Calculated properties

We ran DFT (LDA) on neutral aluminum on the zinc site in AlZn3Ag3 (P6_3/m) (28-atom cell, from the pure elements) (remark: doubtful: it includes the strain energy of another functional's geometry) and found that its E_form is -0.02 eV.
When the neutral magnesium vacancy (next to 10 Mg and 2 Sn) in SnNiMg14 (P-6m2) (32-atom cell, from the pure elements) is calculated with DFT-HSE06 (remark: doubtful: it includes the strain energy of another functional's geometry), the E_form is 0.79 eV.
When neutral arsenic on the indium site (site 8 of 8) in In8PAs3Sb4 (Pm) (32-atom cell, from the pure elements) is calculated with r²SCAN+D3(BJ)-ATM, the E_form is 1.84 eV.
When a neutral Sc-on-Zr antisite in Sc2ZrZn (P4/mmm) (32-atom cell, from the pure elements) is calculated with r²SCAN+SOC (remark: doubtful: it includes the strain energy of another functional's geometry), the E_form is 0.10 eV.
We ran SCAN on the neutral nitrogen vacancy in SnSc4N2S (P-6m2) (32-atom cell, from the pure elements) (remark: doubtful: it includes the strain energy of another functional's geometry) and found that its E_form is 5.12 eV.
When neutral interstitial magnesium in Bi3Mg4Rb (P4/mmm) (32-atom cell, from the pure elements) is calculated with vdW-DF3-opt1 (remark: doubtful: it includes the strain energy of another functional's geometry), the E_form is 0.89 eV.
When a neutral lithium interstitial in Ga5InP3As3 (P3m1) (36-atom cell, from the pure elements) is calculated with DFT-PBEsol, the E_form is 0.25 eV.
We ran SevenNet-l3i5 (machine-learned potential) on the neutral barium vacancy in Ag2Ba2AsSb (P-6m2) (24-atom cell, from the pure elements) and found that its E_form is 3.25 eV.
When a neutral Se-on-S antisite (next to 6 Cd) in Cd7SnS2Se6 (P1) (32-atom cell, from the pure elements) is calculated with DFT-PBEsol, the E_form is 0.13 eV.
We ran DFT-r2SCAN on a neutral Se vacancy (site 3 of 5) in Mg2Cd4SSe5 (Pm) (48-atom cell, from the pure elements) and found that its E_form is 3.15 eV.
When the neutral tungsten vacancy (next to 6 Se) in WTaSSe3 (P3m1) (36-atom cell, from the pure elements) is calculated with DFT-HSE06 (remark: doubtful: it includes the strain energy of another functional's geometry), the E_form is 5.86 eV.
When a neutral Mg-on-Sn antisite (site 3 of 3) in MgLa2Pt3Sn4 (P-4m2) (30-atom cell, from the pure elements) is calculated with DFT-HSE06 (remark: doubtful: it includes the strain energy of another functional's geometry), the E_form is 1.21 eV.
When neutral yttrium on the scandium site in CuScY (I4mm) (27-atom cell, from the pure elements) is calculated with DFT-PBEsol, the E_form is 0.09 eV.
When the neutral sulfur vacancy (site 2 of 2) in Sc4SeS3 (P6_3/mmc) (48-atom cell, from the pure elements) is calculated with r²SCAN+SOC (remark: doubtful: it includes the strain energy of another functional's geometry), the E_form is 4.69 eV.
When neutral germanium on the selenium site in PtGeS2Se (C2/m) (30-atom cell, from the pure elements) is calculated with DFT-HSE06 (remark: doubtful: it includes the strain energy of another functional's geometry), the E_form is 1.82 eV.
We ran PET-OMat-S (machine-learned potential) on neutral ruthenium on the iron site in FeRuLa2Si4 (Amm2) (32-atom cell, from the pure elements) and found that its E_form is -0.77 eV.
We ran SG4 on a neutral In-on-Au antisite (10-fold site) in Au4In2Sb (P21/m) (28-atom cell, from the pure elements) (remark: doubtful: it includes the strain energy of another functional's geometry) and found that its E_form is -0.13 eV.
When a neutral hydrogen interstitial in Zn8Cu4Ag (C2/m) (26-atom cell, from the pure elements) is calculated with DFT-HSE06 (remark: doubtful: it includes the strain energy of another functional's geometry), the E_form is 0.94 eV.
When the neutral cobalt vacancy in Al3CoTa2 (P6_3/mmc) (36-atom cell, from the pure elements) is calculated with r²SCAN+rVV10, the E_form is 2.18 eV.
We ran DFT-PBEsol on neutral titanium on the aluminum site (6-fold site) in Al3Ti3Si2C4 (P-3m1) (48-atom cell, from the pure elements) and found that its E_form is -2.67 eV.
When neutral tungsten on the niobium site (site 2 of 2) in WNb2Zr2C5 (Cm) (30-atom cell, from the pure elements) is calculated with DFT-PBEsol, the E_form is 1.20 eV.
When the neutral gallium vacancy (4-fold site) in Al4Ga3InCa2 (P-4m2) (40-atom cell, from the pure elements) is calculated with DFT (LDA) (remark: doubtful: it includes the strain energy of another functional's geometry), the E_form is 0.85 eV.
We ran PET-OMat-S (machine-learned potential) on the neutral copper vacancy in Cu4AuHf (F-43m) (24-atom cell, from the pure elements) and found that its E_form is 0.95 eV.
We ran DFT-HSE06 on the neutral beryllium vacancy (10-fold site) in Ta2Be17 (R-3m) (38-atom cell, Ta-rich) (remark: doubtful: it includes the strain energy of another functional's geometry) and found that its E_form is 1.40 eV.